{"formula": "BaScAgS2Se", "sg": "#63", "xc": "GGA-PBEsol", "bulk modulus [GPa]": 55}
{"formula": "Ti3MgC", "sg": "#221", "xc": "r²SCAN", "bulk modulus [GPa]": 139}
{"formula": "CsIrO2", "sg": "P-3m1", "xc": "HSE", "bulk modulus [GPa]": 125}
{"formula": "IrBiS", "sg": "Pca21", "xc": "PET-OMAD-S (machine-learned potential)", "bulk modulus [GPa]": 141}
{"formula": "Zr6In3CAs2", "sg": "#8", "xc": "MACE-MPA-0 (machine-learned potential)", "bulk modulus [GPa]": 96}
{"formula": "TiSn2S3Se3", "sg": "#156", "xc": "PET-OMAD-S+D3(BJ) (machine-learned potential)", "bulk modulus [GPa]": 47}
{"formula": "Cd2Zr3O8", "sg": "C2/m", "xc": "SevenNet-0 (machine-learned potential)", "bulk modulus [GPa]": 101}
{"formula": "ordered Hg0.8Zn0.2S0.4Te0.6", "sg": "#160", "xc": "Stillinger-Weber (force field)", "bulk modulus [GPa]": 51}
{"formula": "ordered CuIn0.5Al0.5O2", "sg": "#12", "xc": "PET-OMAD-S (machine-learned potential)", "bulk modulus [GPa]": 152}
{"formula": "GaAl4As4Sb", "sg": "Imm2", "xc": "PET-OMAD-S (machine-learned potential)", "bulk modulus [GPa]": 62}
{"formula": "Ni4Al3Ge", "sg": "#229", "xc": "DFT-LDA", "bulk modulus [GPa]": 188}
{"formula": "Sb3GaSe4Te2", "sg": "#8", "xc": "r2SCAN+D3(BJ)", "bulk modulus [GPa]": 28}
{"formula": "BaRuP", "sg": "#129", "xc": "MACE-MPA-0 (machine-learned potential)", "bulk modulus [GPa]": 35}
{"formula": "Sc2Al2AsS3", "sg": "#44", "xc": "GGA-PBEsol", "bulk modulus [GPa]": 76}
{"formula": "Zr3Ti3AgIn", "sg": "#146", "xc": "HSE", "bulk modulus [GPa]": 108}
{"formula": "TiTaMo6", "sg": "#38", "xc": "EAM (force field)", "bulk modulus [GPa]": 228}
{"formula": "ordered Mg0.5Hg0.25Zn0.25Se", "sg": "#115", "xc": "BEEF-vdW", "bulk modulus [GPa]": 44}
{"formula": "Sr2Y2AgAuSe6", "sg": "#38", "xc": "PET-OMAD-S (machine-learned potential)", "bulk modulus [GPa]": 49}
{"formula": "Hf4AgCu", "sg": "P4/mmm", "xc": "SevenNet-0 (machine-learned potential)", "bulk modulus [GPa]": 121}
{"formula": "Zr2SnS5Se", "sg": "P3m1", "xc": "SevenNet-0+D3(BJ) (machine-learned potential)", "bulk modulus [GPa]": 46}
{"formula": "LaYO2BrI", "sg": "#44", "xc": "SevenNet-l3i5+D3(BJ) (machine-learned potential)", "bulk modulus [GPa]": 30}
{"formula": "Sr2Au4ZnGaIn2", "sg": "#21", "xc": "r²SCAN", "bulk modulus [GPa]": 70}
{"formula": "ordered Ge0.1Si0.9", "sg": "#44", "xc": "r²SCAN", "bulk modulus [GPa]": 95}
{"formula": "Ti6Nb2MoNi3", "sg": "#65", "xc": "PET-OMat-S (machine-learned potential)", "bulk modulus [GPa]": 142}
{"formula": "MgBe4S2Se3", "sg": "#44", "xc": "PET-MAD-S 1.6 (machine-learned potential)", "bulk modulus [GPa]": 75}
{"formula": "BeNa2I3Br", "sg": "#8", "xc": "GGA-PBEsol", "bulk modulus [GPa]": 9}
{"formula": "PbB2S4", "sg": "I422", "xc": "PET-OMAD-S (machine-learned potential)", "bulk modulus [GPa]": 52}
{"formula": "Zr4TaAl", "sg": "#38", "xc": "PET-MAD-S 1.6 (machine-learned potential)", "bulk modulus [GPa]": 97}
{"formula": "ordered Si0.5Ge0.1Sn0.4", "sg": "#119", "xc": "PBEsol+D3(BJ)", "bulk modulus [GPa]": 68}
{"formula": "V4SiC2P", "sg": "P-6m2", "xc": "PET-OMAD-S (machine-learned potential)", "bulk modulus [GPa]": 212}
{"formula": "ordered NbW0.5Mo0.5C2", "sg": "#156", "xc": "GGA-PBEsol", "bulk modulus [GPa]": 333}
{"formula": "Cs3SeO4F", "sg": "#215", "xc": "GGA-PBEsol", "bulk modulus [GPa]": 25}